InGaZnO₄ quenched into the amorphous state at 3 K ps⁻¹, O atom (bonded to 2 In, 1 Ga and 1 Zn; 3.62 Å from the defect) at interstitial H (charge +1; as a hydroxyl; nearest metals Zn at 2.5 Å, In at 2.6 Å, Ga at 2.9 Å, Zn at 2.9 Å and Zn at 3.1 Å); HSE06 on r2SCAN geometries (remark: such values missed their lab check; a learned potential made the glass; includes a lasting rearrangement of the glass); C_Q (e²qQ/h) of ¹⁷O 2.72 MHz